Computed values

| Crystal | System | Theory | Remark | Result |
|---|---|---|---|---|
| non-crystalline Si2N2O | reaction Si-O + HCl → Si-Cl + H-O of one molecule with one Si-O bond, at one 1.63 Å bond selected for low transition-state and product energies, attacked Si coordinated by 3 O and 1 N, leaving O by 2 Si, Si–O–Si angle 120° | r²SCAN+rVV10 | a learned potential made the glass; the attacked bond doesn't fully break | ZPE correction to the barrier measured from the separated reactants (free gas and empty glass) 0.04 eV; reaction-energy zero-point correction ΔZPE (free gas and pristine glass as reference) 0.16 eV |
| vicinal 4H-SiC(000-1) surface with bilayer steps and H termination | reaction SiH2(g) + H* → SiH3* (insertion in a surface bond) at a surface Si atom at a step's edge, 2.62 nm² simulation cell | r²SCAN+rVV10 | a structure isn't fully relaxed | ZPE(TS) − ZPE(separated reactants) 0.07 eV; zero-point correction to E_ads before reaction 0.10 eV; zero-point vibrational energy (ZPVE) correction to the reaction energy of the product relative to the separated reactants 0.14 eV |
| regular-density glassy SiO2 (structure created by bond switching) | reaction Si-O + NH3 → Si-NH2 + H-O of one molecule with one Si-O bond, one bond chosen as representative, 1.61 Å long, coordination 4 O at the attacked Si and 2 Si at the leaving O, angle at that O 132° | r²SCAN+rVV10 | the glass is a bond-switching model; the attacked bond doesn't fully break | ZPE correction to the barrier measured from the separated reactants (free gas and empty glass) 0.03 eV; reaction-energy zero-point correction ΔZPE (free gas and pristine glass as reference) 0.09 eV |
| hydrogenated amorphous silicon nitride (SiN:H) with 20% H (modelled as Si44N62H26) | reaction Si-N + CH3OH → Si-OCH3 + H-N of one molecule with one Si-N bond, at one 1.76 Å bond picked as typical, with the attacked Si bonded to 4 N, and the leaving N to 3 Si at angles of 120° and 122° to the bond | r²SCAN+rVV10 | the glass is a bond-switching model; the highest of 2 saddles; rough, as the saddle's unstable mode wasn't resolved; the attacked bond doesn't fully break; includes a lasting rearrangement of the glass; a higher saddle may lie on the way | ZPE correction to the barrier measured from the separated reactants (free gas and empty glass) 0.11 eV |
| non-crystalline HfO2 | reaction Hf-O + H2 → Hf-H + H-O of one molecule with one Hf-O bond, for one 1.92 Å Hf–O bond chosen for its low-energy transition state, attacked Hf coordinated by 7 O, leaving O by 2 Hf, Hf–O–Hf angle 113° | r²SCAN+rVV10 | a learned potential made the glass; other bonds change too; the attacked bond doesn't fully break; a higher saddle may lie on the way | ZPE correction to the barrier measured from the separated reactants (free gas and empty glass) 0.11 eV |
| amorphous Al2O3 | reaction Al-O + NH3 → Al-NH2 + H-O of one molecule with one Al-O bond, at one 1.77 Å bond picked as typical, with the attacked Al bonded to 4 O, and the leaving O to 3 Al at angles of 115° and 118° to the bond | r²SCAN+rVV10 | a learned potential made the glass; other bonds change too; rough, as the saddle's unstable mode wasn't resolved; the attacked bond doesn't fully break; a higher saddle may lie on the way | ZPE correction to the barrier measured from the separated reactants (free gas and empty glass) 0.13 eV |
| Si(100)(2×1)-Cl, one Cl atop each dimer atom | etch step (*Ge)2(*SiCl)SiCl + Cl(g) → (*Ge)2SiCl2 + *SiCl• (Cl• breaking the Si-Si dimer bond; Ge in place of two of the site's Si neighbours), in-plane supercell area: 1.18 nm2 | r²SCAN+rVV10 | its electronic state is in doubt; other bonds change too; the etchant has already bound at the start; the saddle may be that of another motion; without the halogen atom's spin-orbit coupling | ΔZPE of the transition state relative to the separated reactants 0.01 eV |
| hydroxylated m-ZrO2(-111) surface (4.5 bridging OH/nm²) | reaction O-H* + Ru(dmpd)2 → O-Ru(dmpd)* + Hdmpd (Ru(dmpd)2 = bis(2,4-dimethylpentadienyl)ruthenium), 1.33 nm² periodic slab model | r²SCAN+rVV10 | - | ΔZPE‡ relative to the separated reactants 0.03 eV |
| a-Ta2O5 with an OH site density of 4.7 sites/nm² | reaction O-H* + RuCp2 → O-Ru(C5H5)* + CpH (RuCp2 = bis(cyclopentadienyl)ruthenium), 1.27 nm² periodic slab model | r²SCAN+rVV10 | one patch of a glass that a learned potential made; the slab has a lower form | ΔZPE‡ relative to the separated reactants 0.01 eV |
| hydrogenated amorphous SiCN with 39 atomic percent hydrogen (simulated as Si36N22C28H54) | reaction Si-N + HBr → Si-Br + H-N of one molecule with one Si-N bond, at one 1.77 Å bond picked for a low transition state, with the attacked Si bonded to 1 H, 1 N and 2 C, and the leaving N to 1 H and 2 Si at angles of 114° and 121° to the bond | r²SCAN+rVV10 | the glass is a bond-switching model; the highest of 2 saddles | ZPE correction to the barrier measured from the separated reactants (free gas and empty glass) 0.05 eV |
| Si32P4O74 model of phosphosilicate glass with one phosphorus atom per eight silicon atoms | reaction Si-O + HCl → Si-Cl + H-O of one molecule with one Si-O bond, one bond chosen as representative, 1.63 Å long, coordination 4 O at the attacked Si and 2 Si at the leaving O, angle at that O 156° | r²SCAN+rVV10 | the glass is a bond-switching model; the highest of 3 saddles; rough, as the saddle's unstable mode wasn't resolved; a higher saddle may lie on the way | ZPE correction to the barrier measured from the separated reactants (free gas and empty glass) 0.12 eV |